First-principles data

ωB97M-V/C-PCM//B3LYP-D4 run on cleavage by aqueous HCl of the Ge–N bond in a GeF3-NH2 cluster modeling the oxidized surface of germanium nitride, 3 further explicit waters, etchant at 1 mol/L, its parts already together, associative path (remark: this method missed its lab check) finished: Gibbs energy of activation at 25 °C taken as the largest increase from the reactants or any preceding minimum = 90.2 kJ/mol, log10 k (Eyring, per bond, k in s⁻¹, 25 °C, 1 M preassociated etchant) = -3.0